Computed values

* MgCu3S2Se2 (No. 156): SCAN density of states N(E) averaged over approximately EF ± 0.2 eV 0.767 states/eV per atom
* TaNbN2 (No. 187), +2% [0001] uniaxial strain: r²SCAN density of states N(E) averaged over approximately EF ± 0.2 eV 0.044 states/eV per atom, strain energy 10.14 meV per atom, uniaxial tensile stress (negative in compression) 14.82 GPa
* Hf2Se3Te (No. 156): LDA density of states N(E) averaged over approximately EF ± 0.2 eV 0.183 states/eV per atom
* Cu2CdPbSe4 (No. 99): r²SCAN+rVV10 density of states N(E) averaged over approximately EF ± 0.2 eV 0.410 states/eV per atom
* Ag3In (No. 164), +1.2% equibiaxial strain in (0001): r²SCAN density of states N(E) averaged over approximately EF ± 0.2 eV 0.263 states/eV per atom, ⟨vF⟩ 11.93 10⁵ m/s, strain energy 2.401 meV per atom, average in-plane normal stress (+ tensile, − compressive) 1.588 GPa
* Hf3Co3Ge2Si (No. 189), same cell size and shape as Ti3Co3Ge2Si: PBEsol density of states N(E) averaged over approximately EF ± 0.2 eV 0.641 states/eV per atom
* Mg3In3Si2 (No. 6), -1.2% equibiaxial strain in (001): PBE density of states N(E) averaged over approximately EF ± 0.2 eV 0.360 states/eV per atom, strain energy 1.573 meV per atom, average in-plane normal stress (+ tensile, − compressive) -0.964 GPa
* Pt2PdNiSi4 (Pm): PBE density of states N(E) averaged over approximately EF ± 0.2 eV 0.258 states/eV per atom